Calculated properties

Calculations on Ta3AsP2 (P-6m2, hexagonal) with PET-OMat-S (machine-learned potential) yield a second-order elastic constant C44 of 189.2 GPa, an isotropic Poisson ratio (VRH) of 0.236, a longitudinal wave velocity of the polycrystalline aggregate of 5.528 km s⁻¹, an aggregate shear-wave velocity V_S of 3.249 km s⁻¹ and an elastic Debye temperature θ_D of 421.6 K.

Calculations on Au2ZnGeTe4 (I-4, tetragonal) with GGA-PBEsol yield a second-order elastic constant C44 of 25.47 GPa, an isotropic Poisson ratio (VRH) of 0.348, a longitudinal wave velocity of the polycrystalline aggregate of 3.284 km s⁻¹, an aggregate shear-wave velocity V_S of 1.587 km s⁻¹ and an elastic Debye temperature θ_D of 172.3 K.

Calculations on Ga3Al2P4N (R3m, rhombohedral) with GGA-PBEsol yield a second-order elastic constant C44 of 43.20 GPa, an isotropic Poisson ratio (VRH) of 0.285, a Vickers hardness (empirical model) of 6.968 GPa, a longitudinal wave velocity of the polycrystalline aggregate of 6.530 km s⁻¹, an aggregate shear-wave velocity V_S of 3.579 km s⁻¹ and an elastic Debye temperature θ_D of 449.3 K.

Calculations on YAgS2 (P-3m1, trigonal) with PET-OMAD-S+D3(BJ) (machine-learned potential) yield a second-order elastic constant C44 of 16.55 GPa and an isotropic Poisson ratio (VRH) of 0.347.